Computed values

At the PBEsol+DMFT level, NbFeSb in P6<sub>3</sub>mc (on the lattice of HfFeSb) shows a maximum long-time d-shell magnetic moment in the paramagnetic phase of 0.191 Bohr magnetons and a maximum short-time (τ = 0) d-shell moment of 1.776 Bohr magnetons.
At the DFT-LDA level, RhCuF<sub>6</sub> in C2/m (C2/m order with 100% unlike pairs) shows a net spin moment of 0.25 μB/atom.
At the PET-OMat-S (machine-learned potential) level, PtCu<sub>3</sub>Al<sub>6</sub> in P3m1 shows a cell volume per atom of 15.3 Å^3/atom.
At the PET-OMat-S (machine-learned potential) level, Rh3Co4Ru in Cm shows a formation energy from the elements of 0.10 eV/atom.